Calculated properties

Calculations on TaRuCoAl (Pmmm) with SOGGA (remark: without LO-TO splitting) yield a top zone-centre optical mode of 381 cm⁻¹.
With HSE06, we obtain for cubic Laves phase Ir$_2$Sc a DOS near E$_F$ (about ±0.2 eV) of 0.470 states/eV per atom.